Computed values

[ωB97M-V//ωB97X-D3(BJ)] the gas-phase ion-pair formation e⁻ + SnI4 → SnI3⁺ + I⁻ + e⁻ (remark: not checked against measurements): thermochemical threshold E_th(0 K) = 7.02 eV
[r2SCAN+rVV10] amorphous Al2SiO5, reaction Al-O + HF → Al-F + H-O of one molecule with one Al-O bond, at one 1.75 Å bond picked as typical, with the attacked Al bonded to 4 O, and the leaving O to 3 Al at angles of 93° and 146° to the bond, before the molecule comes (remark: a learned potential made the glass): net charge on the attacked Al by Bader partitioning = 2.49 e, net atomic charge of the leaving O from Bader analysis = -1.66 e
[harmonic transition-state theory on RPBE//rev-vdW-DF2] elementary step NH2* → NH* + H* on NH-precovered Mo(110) (7.1 NH/nm²), lateral cell area: 1.12 nm² (remark: the layer rearranges into a higher form than its reference, and a lower one may exist; the layer has a lower arrangement that the search missed; the barrier may be too high, as the path starts above the reactants' lowest state; the layer rearranges into a lower form than its reference; the search may have missed a lower arrangement of the layer): log10 of the reverse reaction rate per site in s⁻¹ at unit coverages and 300 °C = 3.7
[DFT-r2SCAN] m-zirconia, oxygen self-interstitial, most favourable atomic arrangement for each defect charge (remark: not checked against measurements): relaxation volume in charge state +2 with the Fermi level at the valence band maximum = 3.8 Å³, relaxation volume in charge state +2 with the Fermi level at the conduction band minimum = 4.0 Å³, strain derivative of the defect formation energy, dE_f/dε, for biaxial tension in the (001) plane, q = +2, E_F at the VBM = -71 meV/%, strain sensitivity of the charged-state formation energy at the VBM, q = +2, uniaxial tensile stress along [100], signed per unit tensile strain = 13 meV/%